Calculated properties

crystal, symmetry, functional, remark, result
In2Li2SiS6, "Cc, #9", r2SCAN, signs depend on the cell's orientation, piezoelectric charge constant (d11) 4.6 pC/N; piezoelectric charge constant (d12) -2.7 pC/N; piezoelectric charge constant (d13) -1.3 pC/N; piezoelectric charge constant (d15) 4.8 pC/N; piezoelectric charge constant (d24) 8.5 pC/N; piezoelectric charge constant (d26) -7.4 pC/N
scandium niobate, "Pnc2, #30", r2SCAN, signs depend on the cell's orientation, piezoelectric charge constant (d15) 5.1 pC/N; piezoelectric charge constant (d24) 35.8 pC/N; piezoelectric charge constant (d31) -0.1 pC/N; piezoelectric charge constant (d32) 0.9 pC/N; piezoelectric charge constant (d33) 5.1 pC/N
indium metaphosphate, "Cc, #9", r2SCAN, signs depend on the cell's orientation, piezoelectric charge constant (d31) 1.1 pC/N; piezoelectric charge constant (d32) -2.2 pC/N; piezoelectric charge constant (d33) 3.5 pC/N; piezoelectric charge constant (d35) 4.7 pC/N
BeHgTe2, "I-42d, #122", r2SCAN+rVV10 and r2SCAN, signs depend on the cell's orientation, piezoelectric charge constant (d14) 4.5 pC/N; piezoelectric charge constant (d36) -2.7 pC/N
Hf3SnO8, P2, r2SCAN, signs depend on the cell's orientation, piezoelectric charge constant (d14) 6.0 pC/N; piezoelectric charge constant (d16) 2.5 pC/N; piezoelectric charge constant (d21) 0.1 pC/N; piezoelectric charge constant (d22) -0.4 pC/N; piezoelectric charge constant (d23) -0.3 pC/N; piezoelectric charge constant (d25) 0.8 pC/N
TlSbP2S6, "P2_1, #4", r2SCAN+rVV10 and r2SCAN, signs depend on the cell's orientation, piezoelectric charge constant (d14) 11.0 pC/N; piezoelectric charge constant (d16) -24.0 pC/N; piezoelectric charge constant (d21) -5.6 pC/N; piezoelectric charge constant (d22) -13.7 pC/N; piezoelectric charge constant (d23) 5.0 pC/N; piezoelectric charge constant (d25) 3.3 pC/N
InYSeS, "P-6m2, #187", r2SCAN+rVV10 and r2SCAN, signs depend on the cell's orientation, piezoelectric charge constant (d22) -2.9 pC/N
MoNb12O33, "P1, #1", r2SCAN, signs depend on the cell's orientation, piezoelectric charge constant (d31) 0.0 pC/N; piezoelectric charge constant (d32) 0.0 pC/N; piezoelectric charge constant (d33) 0.0 pC/N; piezoelectric charge constant (d34) 0.0 pC/N; piezoelectric charge constant (d35) 0.7 pC/N; piezoelectric charge constant (d36) -1.0 pC/N
HP-bismuth oxide, -, r2SCAN, signs depend on the cell's orientation, piezoelectric charge constant (d11) 9.9 pC/N; piezoelectric charge constant (d15) -34.6 pC/N; piezoelectric charge constant (d31) -8.1 pC/N; piezoelectric charge constant (d33) 15.3 pC/N
calcium zinc oxysulfide, "Cmc2_1, #36", r2SCAN, signs depend on the cell's orientation, piezoelectric charge constant (d15) -8.0 pC/N; piezoelectric charge constant (d24) -9.1 pC/N; piezoelectric charge constant (d31) -0.5 pC/N; piezoelectric charge constant (d32) -3.4 pC/N; piezoelectric charge constant (d33) 3.3 pC/N
PbSrSiO4, "P2_12_12_1, #19", r2SCAN, signs depend on the cell's orientation, piezoelectric charge constant (d14) 4.8 pC/N; piezoelectric charge constant (d25) 0.6 pC/N; piezoelectric charge constant (d36) 7.9 pC/N
NaZn(CO3)(OH), "Pc, #7", r2SCAN, signs depend on the cell's orientation, piezoelectric charge constant (d31) 0.2 pC/N; piezoelectric charge constant (d32) -9.3 pC/N; piezoelectric charge constant (d33) 8.8 pC/N; piezoelectric charge constant (d35) -13.3 pC/N
SnIn2ZnO6, "R3, #146", r2SCAN, signs depend on the cell's orientation, piezoelectric charge constant (d11) -1.5 pC/N; piezoelectric charge constant (d14) 4.1 pC/N; piezoelectric charge constant (d15) -5.3 pC/N; piezoelectric charge constant (d22) -0.8 pC/N; piezoelectric charge constant (d31) -0.5 pC/N; piezoelectric charge constant (d33) -5.1 pC/N
ZnMgSe2, "P3m1, #156", r2SCAN+rVV10 and r2SCAN, signs depend on the cell's orientation, piezoelectric charge constant (d15) 8.2 pC/N; piezoelectric charge constant (d22) 3.5 pC/N; piezoelectric charge constant (d31) 2.2 pC/N; piezoelectric charge constant (d33) -3.9 pC/N
AlBiSr2S5, "Cmc2_1, #36", r2SCAN, signs depend on the cell's orientation, piezoelectric charge constant (d15) 11.3 pC/N; piezoelectric charge constant (d24) -1.9 pC/N; piezoelectric charge constant (d31) 0.8 pC/N; piezoelectric charge constant (d32) 0.6 pC/N; piezoelectric charge constant (d33) 0.3 pC/N
AlGaO3, "Pna2_1, #33", r2SCAN, signs depend on the cell's orientation, piezoelectric charge constant (d15) -7.2 pC/N; piezoelectric charge constant (d24) 1.9 pC/N; piezoelectric charge constant (d31) -0.1 pC/N; piezoelectric charge constant (d32) 4.3 pC/N; piezoelectric charge constant (d33) -4.8 pC/N
Gd3AlO6, Cmc21, r2SCAN and HSE06, signs depend on the cell's orientation, piezoelectric charge constant (d15) 5.6 pC/N; piezoelectric charge constant (d24) 1.9 pC/N; piezoelectric charge constant (d31) -0.4 pC/N; piezoelectric charge constant (d32) -2.0 pC/N; piezoelectric charge constant (d33) 1.3 pC/N
GaCoTeO6, "P4_2nm, #102", r2SCAN+U, signs depend on the cell's orientation, piezoelectric charge constant (d15) -1.2 pC/N; piezoelectric charge constant (d31) -0.3 pC/N; piezoelectric charge constant (d33) 0.4 pC/N
AuAgBaGeS4, "C2, #5", r2SCAN+rVV10 and r2SCAN, signs depend on the cell's orientation, piezoelectric charge constant (d14) 14.2 pC/N; piezoelectric charge constant (d16) 15.9 pC/N; piezoelectric charge constant (d21) 1.1 pC/N; piezoelectric charge constant (d22) -3.8 pC/N; piezoelectric charge constant (d23) 3.1 pC/N; piezoelectric charge constant (d25) 6.1 pC/N
MgNa2GeO4, "Pc, #7", r2SCAN, signs depend on the cell's orientation, piezoelectric charge constant (d31) 0.2 pC/N; piezoelectric charge constant (d32) -0.6 pC/N; piezoelectric charge constant (d33) 0.3 pC/N; piezoelectric charge constant (d35) 6.9 pC/N
SrMg3SnN4, Cm, r2SCAN, signs depend on the cell's orientation, piezoelectric charge constant (d31) -2.9 pC/N; piezoelectric charge constant (d32) -0.1 pC/N; piezoelectric charge constant (d33) 1.7 pC/N; piezoelectric charge constant (d35) 2.5 pC/N
BaS3O9, "P2_1, #4", r2SCAN, signs depend on the cell's orientation, piezoelectric charge constant (d14) 1.0 pC/N; piezoelectric charge constant (d16) -3.1 pC/N; piezoelectric charge constant (d21) 1.3 pC/N; piezoelectric charge constant (d22) 0.3 pC/N; piezoelectric charge constant (d23) 1.5 pC/N; piezoelectric charge constant (d25) -2.5 pC/N
CaSc2MoO6, P1, r2SCAN+U and HSE06, signs depend on the cell's orientation, piezoelectric charge constant (d11) 2.5 pC/N; piezoelectric charge constant (d12) -2.8 pC/N; piezoelectric charge constant (d13) 0.1 pC/N; piezoelectric charge constant (d14) -0.1 pC/N; piezoelectric charge constant (d15) -2.2 pC/N; piezoelectric charge constant (d16) -0.4 pC/N